Calculated properties

Formula & Symmetry & Theory & Bulk modulus [GPa] \\
\hline
Ca2LaTaO6 & R-3 & HSE06 & 135 \\